DFT results

[r²SCAN] CrRh4Ge2 [R-3m]: volume = 14.5 Å³ per atom